We ran RPBE on Ti₂PbSrO₆ (space group Fm3̄m, cubic) and found that its average volume per atom is 13 Å3/atom. When Bi2Sb4Te9 (space group C2/m) is calculated with PET-OMAD-S+D3(BJ) (machine-learned potential), the average volume per atom is 30 Å3/atom. We ran PET-OMat-S (machine-learned potential) on FeGa₃O₆ (space group R3, rhombohedral) and found that its average volume per atom is 10 Å3/atom. When Mg3Cd3SeTe5 (space group Cm) is calculated with DFT-LDA, the average volume per atom is 32 Å3/atom. We ran SevenNet-0 (machine-learned potential) on Fe₅Mn (space group C2/m, monoclinic) and found that its average volume per atom is 11 Å3/atom. We ran GGA-PBE on GaAl5P6 (space group Pmm2) and found that its average volume per atom is 21 Å3/atom. We ran SevenNet-0 (machine-learned potential) on ordered Ga₀.₁₂₅Al₀.₈₇₅ (space group R3̄m, rhombohedral) (remark: doubtful: it relaxed to a cell whose proportions differ from the given one's by over 8%) and found that its average volume per atom is 17 Å3/atom. We ran MACE-MPA-0 (machine-learned potential) on PtCu3 (space group P2/m) and found that its average volume per atom is 13 Å3/atom. We ran GGA-PBEsol on GeC3 (space group Imm2) and found that its average volume per atom is 9 Å3/atom. When ordered SiSe₁.₅S₀.₅ (space group Cm, monoclinic) is calculated with PET-OMAD-S+D3(BJ) (machine-learned potential), the average volume per atom is 24 Å3/atom. When ordered HgS₀.₅Se₀.₅ (space group P6₃mc, hexagonal) is calculated with DFT-LDA, the average volume per atom is 27 Å3/atom. When ReMoS₄ (space group Pmma, orthorhombic) is calculated with PBE+D3(BJ), the average volume per atom is 17 Å3/atom. We ran r2SCAN meta-GGA on SnAlNb₆ (space group Pm3̄, cubic) and found that its average volume per atom is 18 Å3/atom. When TaP (tantalum phosphide) (space group P6̄m2, hexagonal) is calculated with GGA-PBEsol, the average volume per atom is 15 Å3/atom. When CaBaHf2O6 (space group Amm2) is calculated with r2SCAN meta-GGA, the average volume per atom is 14 Å3/atom. We ran PET-OMAD-S (machine-learned potential) on SnGeSi₄ (space group Imm2, orthorhombic) and found that its average volume per atom is 23 Å3/atom.